At the HSE level, a Ge dopant on a Cr site in Cr2O8PbTl2 (R-3m, No. 166) (sublattice concentration 1/4) shows a substitution energy of 3.52 eV.

According to HSE03, Hf3Ru2Ta (P4/mmm, No. 123) has a near-Fermi-level density of states (DOS, window half-width ≈ 0.4 eV) of 0.523 states/eV per atom.

According to HSE, AgAl5 (P-3m1) has a computed bandgap energy of 0.00 eV.

According to HSE, γ-CMo (P-6m2, No. 187) has a stiffness matrix element C33 of 967.2 GPa, a stiffness matrix element C44 of 296.2 GPa, a Poisson's ratio (Voigt–Reuss–Hill average) of 0.214, a polycrystalline longitudinal elastic wave velocity vl of 9.273 km s⁻¹, a vt (polycrystal) of 5.591 km s⁻¹ and a Debye temperature from elastic constants of 851.0 K. In experiments on CMo (hexagonal), the Poisson's ratio is 0.204. In experiments on CMo (phase not stated), the Debye temperature is 620 K.

At the rev-vdW-DF2 level, O6ReW (Amm2, No. 38) shows a lattice parameter along the a axis of 3.768 angstrom, a unit-cell parameter b of 3.786 angstrom, a cell length c of 14.10 angstrom, a crystallographic density Dx of 7.695 g/cm³, an average nearest-neighbor distance of 1.819 angstrom and a mean layer spacing of 7.049 angstrom.

At the PBEsol+DMFT level, an Al dopant on a Zn site in CoZnZr2 (P4/mmm, No. 123) (sublattice concentration 1/8) shows a highest long-lived on-site d-electron moment in the paramagnetic (PM) phase of 0.574 μB and a highest instantaneous on-site magnetic moment of the d electrons of 1.536 μB.

At the GGA-PBEsol level, the (101) surface of bct Sn (I4/mmm) (12.8 Å film) (remark: doubtful) shows a surface energy per unit area of 0.47 J m-2. Measurements on Sn (I41/amd) find a mean surface energy of 0.68 J/m² (solid at melting point).

At the PET-OMat-S (machine-learned potential) level, the neutral In vacancy (site 3 of 3) in Al5In3N8 (Cm, No. 8) (48-atom supercell, referenced to the pure elements) shows a defect formation energy of 5.74 eV.

According to r²SCAN, In substituting for Ge in Ni5GeSi (P4/mmm) (1 in 4) has a substitution energy of 0.89 eV.

At the OFR2 level, a 2D sheet of O4PtSn (C2/m, No. 12) (1-layer) shows an E_vac − E_CBM of 5.00 eV.

According to vdW-DF3-opt2, a Cl dopant on a N site in pyrite-type N2Si (sublattice concentration 1/16) has a substitution energy of 6.62 eV.

According to r²SCAN, a Zr dopant on a Ti site (site 2 of 3) in C4Ti7V (R3m, No. 160) (7.14% Zr doping) has a near-Fermi-level density of states (DOS, window half-width ≈ 0.4 eV) of 0.594 states/eV per atom.

According to WC, the neutral Ti vacancy (site 2 of 2) in BiTi6Zn (P-6m2, No. 187) (24-atom supercell, referenced to the pure elements) (remark: doubtful: it includes the strain energy of another functional's geometry) has a defect formation energy of 1.55 eV.

According to HSE, the (11-20) surface of BiInF6 (R-3) (11.7 Å film) has an E_vac − E_CBM of 3.85 eV.

At the r²SCAN level, CuPt2W (P4/mmm, No. 123) shows a near-Fermi-level density of states (DOS, window half-width ≈ 0.4 eV) of 0.478 states/eV per atom.

At the GGA-PBEsol level, Ag8Au2Zn (C2/m, No. 12) shows a compression modulus of 127 GPa.

At the HSE level, InIr(100) (C2/m, No. 12) (12.0-Å-thick slab) (remark: doubtful: it includes the strain energy of another functional's geometry) shows a surface energy per unit area of 1.62 J m-2.

According to PET-OMat-S (machine-learned potential), MoS5Se3Ti2Zr (Cm, No. 8) (remark: doubtful: it includes the strain energy of another functional's geometry) has a formation energy referenced to the C2/m phases of Ti2ZrMoSe8 and Ti2ZrMoS8 of -2.089 meV per atom.

At the r²SCAN level, IrLa4Zn3 (Fmmm, No. 69) (remark: doubtful: the differences between the cells may be largely numerical noise or rounding) shows a cell length c of 14.92 angstrom.

According to BEEF-vdW, CoNi2Ru(11-20) (P-6m2, No. 187) (3.8-Å-thick slab) (remark: doubtful: it includes the strain energy of another functional's geometry) has a surface energy per unit area of 2.43 J m-2.

According to rev-vdW-DF2, a 2D sheet of HfPt4S2Se8 has an E_vac − E_CBM of 4.66 eV.

At the BEEF-vdW level, the neutral Ni vacancy (site 2 of 4) in CoNi9Pd2 (P4/mmm, No. 123) (calculated in a cell of 48 atoms) (remark: doubtful) shows a net magnetic moment of the simulation cell (spin only) of 32.03 μB.

At the PET-MAD-S 1.6 (machine-learned potential) level, AgCuHgSnTe4 (C2, No. 5) shows an average volume per atom of 32.2 Å³ per atom.

At the r2SCAN+D3(BJ)-ATM level, Ba7CaSr4(10-10) (P-3m1, No. 164) (11.7-Å-thick slab) (remark: doubtful: it includes the strain energy of another functional's geometry) shows a surface energy per unit area of 0.45 J m-2.

At the PBEsol+DMFT level, Nb2TiGe2 (P4/mbm) shows a highest long-lived on-site d-electron moment in the paramagnetic (PM) phase of 0.068 μB, a highest instantaneous on-site magnetic moment of the d electrons of 1.730 μB and a quasiparticle mass renormalisation of 1.134.

According to TASK, the neutral As vacancy (next to 3 Al and 1 Ga) in Al3As3GaP (P3m1, No. 156) (calculated in a cell of 32 atoms) has a maximum local spin moment of 0.114 μB.

According to rVV10, CuNi2S2Te4 (Cm, No. 8) has an enthalpy of formation of -0.15 eV/atom.

At the r²SCAN level, a Ge dopant on an Al site (site 2 of 2) in Al2AsB4N5 (R3, No. 146) (sublattice concentration 1/8) shows a lattice parameter along the a axis of 4.978 angstrom, a cell length c of 15.28 angstrom, a mean distance between the dopant and its 4 nearest neighbours of 1.971 angstrom and a ΔV_atom/V_atom of 0.416 %.

At the optB88-vdW level, Al2As4Ga5In3P6 (C2, No. 5) shows a hole eff. mass (directional harmonic avg.) of 0.167 m₀.

According to HSE, MgN8Sc6Sn (P-42m, No. 111) has a computed largest Eg near the Fermi energy of 3.029 eV and a computed energy gap between occupied and unoccupied states of 3.029 eV.

At the r2SCAN+SOC level, PtSi2(010) (Pnnm, No. 58) (12.0-Å-thick slab) shows a near-Fermi-level density of states (DOS, window half-width ≈ 0.2 eV) of 0.403 states/eV per atom.

According to r²SCAN, Sn substituting for Sb in Sr2Rh5Sb4 (Fmmm) (1 in 12) has a near-Fermi-level density of states (DOS, window half-width ≈ 0.4 eV) of 0.512 states/eV per atom.